DFT results

argon diffusion along the coincidence-site-lattice interface between rhodium (111) and titanium-terminated TiN(111) (periodic interface cell with 16:13 surface cells, 13.9° between the lattices, TiN strain -0.4% × -0.4%) was studied in RPBE (remark: the same calculation in r2SCAN missed its lab check; an idealized interface), where its migration barrier of the Ar_Rh–V_Rh complex in the [-101] direction equals 2.07 eV and its migration barrier of the Ar_Rh–V_Rh complex in the [1-21] direction equals 2.07 eV.